DFT results

When a neutral S vacancy in CaSO4 (I41/a) (24-atom cell) is calculated with r2SCAN, the mean radial displacement of the defect's first coordination shell (positive outward) is -0.266 Å and the displacement d_max of the most displaced host atom is 1.149 Å.

When neutral antisite Ta on the Mo sublattice in orthorhombic TaMoS3Te (Imm2) (24-atom supercell) is calculated with r2SCAN+rVV10, the mean radial displacement of the defect's first coordination shell (positive outward) is 0.021 Å and the displacement d_max of the most displaced host atom is 0.103 Å.

When a neutral Ru vacancy (6-fold site) in Hf4Ru7Si6 (Im-3m) (34-atom cell) is calculated with r2SCAN, the mean radial displacement of the defect's first coordination shell (positive outward) is 0.041 Å and the displacement d_max of the most displaced host atom is 0.081 Å.

When a neutral Cr-on-Hf antisite in HfTiCr4 (F-43m) (24-atom cell) is calculated with r2SCAN, the mean radial displacement of the defect's first coordination shell (positive outward) is -0.037 Å and the displacement d_max of the most displaced host atom is 0.040 Å.

When neutral antisite Pd on the Sb sublattice (5-fold site) in tetragonal La2Pd4BiSb3 (P-4m2) (30-atom supercell) is calculated with r2SCAN, the mean radial displacement of the defect's first coordination shell (positive outward) is 0.149 Å and the displacement d_max of the most displaced host atom is 0.298 Å.

We ran r2SCAN on neutral antisite Ni on the Pt sublattice (next to 3 In, 4 La, 1 Ni and 3 Pt) in trigonal La2Pt3NiIn2 (P3m1) (32-atom supercell) and found that its mean radial displacement of the defect's first coordination shell (positive outward) is -0.019 Å and its displacement d_max of the most displaced host atom is 0.043 Å.

We ran r2SCAN on a neutral S vacancy (site 3 of 3) in MgPb4S5 (Immm) (30-atom cell) and found that its mean radial displacement of the defect's first coordination shell (positive outward) is -0.113 Å and its displacement d_max of the most displaced host atom is 0.226 Å.

When a neutral N vacancy (site 1 of 3) in Ga2AlN3 (Cc) (36-atom cell) is calculated with r2SCAN, the mean radial displacement of the defect's first coordination shell (positive outward) is -0.042 Å and the displacement d_max of the most displaced host atom is 0.112 Å.